DFT results

HSE run on hexagonal gallium(III) nitride, Re(Ga), charge +3, spin 1/2, about Cs symmetry, nucleus: Ga with 4 N at 1.91 to 2.09 Å, 3.29 Å from the atom with the most spin (remark: the isotropic part lacks core polarization) finished: principal ⁶⁹Ga hyperfine value (smallest in size) = 5.24 MHz, principal ⁶⁹Ga hyperfine value (middle in size) = 6.20 MHz, principal ⁶⁹Ga hyperfine value (largest in size) = 7.24 MHz